1. SrPtTeO6(11-20) surface in P312, film thickness 5.2 Å: DFT (LDA) IP 6.36 eV
2. Sb2SeTe2 in P-1, free-standing 2D crystal, thickness of 2 layers: HSE06+D3 IP 5.12 eV
3. Ag2Al2SSe3(100) surface in C2, film thickness 5.4 Å: TASK IP 6.49 eV
4. SrSnS2 in P21/m, (001) surface, 11.8 Å film: vdW-DF2 IP 3.35 eV
5. Ba2Zn2PAsO(010) surface in Cm, film thickness 6.1 Å: DFT-PBEsol IP 3.71 eV
6. calcium lead sulfide (CaPb4S5) in Immm, (001) facet, film thickness 10.4 Å: DFT-HSE06 IP 4.65 eV
7. Ga2AlB2As5 in Cm, (010) surface, 7.4 Å film: DFT (LDA) IP 5.37 eV
8. strontium tin iodide (Sr2SnI6) in C2/m, free-standing 2D crystal, thickness of 2 layers: HISS+SOC IP 6.73 eV
9. NaCl-type strontium monosulfide(001) surface, film thickness 12.0 Å: DFT-r2SCAN IP 4.74 eV
10. Na2ThF6 in P321, (10-10) surface, 5.2 Å film: DFT-r2SCAN IP 8.01 eV
11. magnesium zirconium nitride (MgZrN2) in I4_1/amd, (101) facet, film thickness 16.0 Å: DFT (LDA) IP 4.47 eV
12. BaAl2Te4 in P4/nbm, (100) surface, 16.9 Å film: DFT-HSE06 IP 6.05 eV
13. Sr2AgO2Br(11-20) surface in R-3m, film thickness 6.0 Å: WC IP 3.51 eV
14. RbNa2AuO2 in Pnnm, (001) surface, 10.1 Å film: r2SCAN+SOC IP 3.01 eV
15. AcOH in R-3m, (10-10) surface, 7.2 Å film: DFT-HSE06 IP 5.01 eV
16. disodium peroxide(110) surface in Cmce, film thickness 8.6 Å: DFT-HSE06 IP 4.17 eV
17. GaVO4 in C2/m, (001) surface, 18.6 Å film: DFT-PBEsol IP 7.00 eV
18. GaAlSeS in P3m1, free-standing 2D crystal, thickness of 4 layers: DFT (LDA) (remark: doubtful) IP 4.42 eV
19. K2MgGeS4(100) surface in C2, film thickness 3.5 Å: rMS-RPBEl IP 5.46 eV
20. potassium barium bismuth oxide (KBa2BiO5) in Immm, (100) facet, film thickness 8.6 Å: vdW-DF3-opt2 IP 4.26 eV
21. In4AlPAs4(100) surface in I-4m2, film thickness 4.2 Å: DFT-HSE06 IP 5.61 eV
22. magnesium actinium oxide (MgAc2O4) in I4/mmm, (100) facet, film thickness 9.8 Å: DFT-PBEsol IP 3.72 eV
23. Ag2HgSiSe3Te in Cm, (010) surface, 8.3 Å film: mBEEF IP 6.08 eV
24. tin dibromide(10-11) surface in P6_3/m, film thickness 8.1 Å: DFT-PBEsol IP 6.03 eV